BaTa2O6 [Fm-3m] by r2SCAN → mean atomic volume 14 Å^3/atom
InLiP2Zn [P-4m2] by HSE06 → mean atomic volume 20 Å^3/atom